First-principles data

- monoclinic Sr2Ag3Sn2 in C2/m: r2SCAN CIE L* 81, CIELAB a* -2, b* coordinate in CIELAB colour space 5, CIELAB chroma 5
- La2Zn5Si3 in P4mm: r2SCAN CIE L* 79, CIELAB a* -1, b* coordinate in CIELAB colour space 0.00, CIELAB chroma 1
- tetragonal Fe7Ir in P4/mmm: r2SCAN CIE L* 79, CIELAB a* 0.00, b* coordinate in CIELAB colour space 5, CIELAB chroma 5
- V3Pd in Cmmm: r2SCAN CIE L* 82, CIELAB a* 0.00, b* coordinate in CIELAB colour space 3, CIELAB chroma 3
- CaLaC4 in C2/m: r2SCAN CIE L* 42, CIELAB a* 48, b* coordinate in CIELAB colour space 16, CIELAB chroma 51
- tetragonal ScNi2P2 in P4/nmm: r2SCAN CIE L* 80, CIELAB a* -3, b* coordinate in CIELAB colour space 2, CIELAB chroma 4
- tetragonal La7Bi3N2 in I4/mmm: r²SCAN+rVV10 CIE L* 64, CIELAB a* -3, b* coordinate in CIELAB colour space -6, CIELAB chroma 7
- monoclinic La4SiAs2Se in P2/m: r²SCAN+rVV10 CIE L* 61, CIELAB a* 3, b* coordinate in CIELAB colour space -3, CIELAB chroma 4